Computed values

We ran PBEsol ΔSCF on r2SCAN+rVV10 geometries on a C atom (in a molecule with no bond to the surface; bonded to 3 H and Si; one of 3 alike) of intact adsorbed SiMe3Cl on OH-terminated amorphous SiO₂ (4.1 OH nm⁻²) (adsorbate coverage of 0.69 per nm²) (remark: its lab check passed, but had no case like this; one small patch, and a learned potential made the glass; the surface is metastable, as it has a lower form) and found that its EB(C 1s) (adsorbate-free surface E_vac = 0, calibrated to one experimental line) is 289.48 eV.
When the reaction Si-Si + H2 → Si-H + H-Si of one molecule with one Si-Si bond in hydrogenated amorphous silicon carbide (SiC:H) with 42% H (modelled as Si40C44H60) (at one 2.49 Å bond picked for a low product, with the attacked Si bonded to 3 C and 1 Si, and the leaving Si to 1 H, 2 C and 1 Si at angles of 96°, 107° and 119° to the bond) is calculated with r2SCAN+rVV10 (remark: barely checked against measurements; the glass is a bond-switching model; other bonds change too; probably about 0.2 eV too low, to judge by coupled cluster on molecules), the transition-state energy relative to the gas-phase molecule and pristine glass is 1.94 eV and the activation energy Ea from the lowest-energy pre-reaction state at the bond is 0.79 eV.
We ran HSE06 on interstitial nitrogen in 4H-silicon carbide (spin state with total moment 1 μB for defect charge 0 and 0 μB for defect charge -1, metastable form of the defect at charge -1) (remark: such energies were too low in their lab check) and found that its vertical photoionisation energy for electron release from charge state -1 is 1.80 eV, its vertical emission energy for radiative hole capture at charge state -1 is 1.34 eV and its vertical valence-band-to-defect transition energy, initial charge 0 is 3.10 eV.
We ran scalar-relativistic PBE0 on an isolated system of one neutral hydrogen atom and one neutral zinc atom (lowest state found, referenced to the free atoms) (remark: not checked against measurements) and found that its energy relative to the separated atoms at R = 0.05 Å is 5920.5 eV, its energy relative to the separated atoms at R = 0.07 Å is 3725.3 eV, its energy relative to the separated atoms at R = 0.1 Å is 2193.6 eV, its energy relative to the separated atoms at R = 0.125 Å is 1540.0 eV, its energy relative to the separated atoms at R = 0.15 Å is 1132.4 eV and its energy relative to the separated atoms at R = 0.2 Å is 660.1 eV.
When the gas-phase reaction Fe(CO)4(NCMe) → Fe(CO)4 + MeCN (NCMe: acetonitrile) is calculated with PBE0-D3(BJ) (remark: this method missed its lab check; a ground state's spin is unsure), the BDE_298 is 92.3 kJ/mol and the entropy of reaction at 298 K and 1 bar is 173 J/(mol K).
When an O atom (bonded to 1 In, 1 Ga and 1 Zn; 3.27 Å from the defect) at interstitial H (charge +1; as a hydroxyl; nearest metals In at 2.6 Å, In at 2.7 Å, In at 2.7 Å, Zn at 2.8 Å and Ga at 3.2 Å) in non-crystalline In–Ga–Zn oxide with [In]:[Ga]:[Zn] = 2:1:1 is calculated with HSE06 on r2SCAN geometries (remark: such values missed their lab check; a learned potential made the glass), the ¹⁷O NMR quadrupolar coupling parameter C_Q is 6.22 MHz.
When Hf on C's site in C (Fd-3m) is calculated with HSE06, the emission linewidth at room temperature for electron capture by the +1 charge state is 0.44 eV.
We ran a collision-limit estimate on PBE0-D3(BJ) on the gas-phase reaction Cu(dmae)2 → Cu(dmae) + dmae (dmae: 2-dimethylaminoethoxo) (remark: not checked against measurements) and found that its upper limit of log10 k∞ (k∞ in s⁻¹) at 200 °C is -16.6, its upper limit of log10 k∞ (k∞ in s⁻¹) at 300 °C is -9.9 and its upper limit of log10 k∞ (k∞ in s⁻¹) at 400 °C is -5.3.
When the gas-phase dissociative electron attachment e⁻ + InMe(vinyl) → InMe⁻ + C2H3 is calculated with PBE0-D3(BJ)//ωB97X-D3(BJ) (remark: not checked against measurements), the thermochemical threshold at 0 K is 1.22 eV.
We ran LAK on r2SCAN geometries on a Zn atom (bonded to 4 O; 3.72 Å from the defect) at an O vacancy (charge 0; the missing O was bonded to 1 In, 1 Ga and 2 Zn; nearest metals Ga at 1.5 Å, In at 1.9 Å, Zn at 2.2 Å, Zn at 2.5 Å and In at 3.5 Å) in InGaZnO₄ (amorphous, quench rate = 270 K/ps) (remark: such values missed their lab check; a learned potential made the glass) and found that its ⁶⁷Zn NMR quadrupolar coupling parameter C_Q is 25.2 MHz.
When cobalt diffusion via vacancies in dimolybdenum nitride (I4₁/amd, No. 141) (Mo sublattice, paired with V_Mo, rich limits at the elemental references or the onset of spontaneous vacancy formation, other compounds not considered) is calculated with r2SCAN (remark: this method missed its lab check; the host's order may not be its lowest; the perfect host can distort, which makes this less sure; may not be converged with the cell's size; a lower path may be missing; diffusion in real samples may be far faster), the Ea for diffusion, equilibrium cv, Mo-rich is 2.81 eV and the Ea for diffusion, equilibrium cv, N-rich is 2.79 eV.
When an isolated [100] wire in vacuum, 0.92 nm in diameter, of scandium trialuminide (Pm3̄m, No. 221) (16 atoms/cell, cell formula Al₁₂Sc₄) is calculated with RPBE on rescaled r2SCAN geometries (remark: this method missed its lab check on elements' work functions), the electron work function is 3.66 eV.
When the complex formed by a substitutional zinc dopant and interstitial lithium in silicon (net magnetization 1 μB (q = 0), 0 μB (q = -1)) is calculated with HISS (remark: the carrier changes its orbital on the way; from an extrapolated curve; such barriers missed their lab check, and real ones can be far lower), the classical barrier for electron capture at charge state 0 (configuration-coordinate diagram) is 0.73 eV and the height of the crossing point above the initial-state minimum in the configuration coordinate diagram, hole capture at q = -1 is 0.10 eV.
When oxygen vacancy in 3:2:1 amorphous In-Ga-Zn oxide (In:Ga:Zn cation ratio) (5 sites averaged, 1 In and 2 Ga around the O site, EF at the conduction band minimum, chemical potential referenced to ½O₂) is calculated with HSE06 (remark: a learned potential made the glass; not checked against measurements), the ΔEf (charge +2) is 2.92 eV.
We ran r2SCAN-D4//ωB97X-D3(BJ) on the gas-phase dissociative ionization e⁻ + MoMeF3 → MoMeF2 + F⁺ + 2 e⁻ (remark: not checked against measurements) and found that its thermochemical threshold at 0 K is 22.75 eV.
We ran transition-state theory on r2SCAN+rVV10 on the reaction Si-CH3 + H2O → Si-OH + CH4 of one molecule with one Si-CH3 bond in hydrogenated amorphous silicon carbonitride (SiCN:H) with 39% H (modelled as Si36N22C28H54) (at one 1.86 Å bond picked as typical, with the attacked Si bonded to 2 N and 2 C, and the leaving C to 3 H and 1 Si at angles of 110°, 110° and 113° to the bond) (remark: not checked against measurements; the glass is a bond-switching model; no tunnelling or back reaction) and found that its common logarithm of the preexponential factor A in s⁻¹ (T = 900 °C, zero-point contribution included) is 11.7.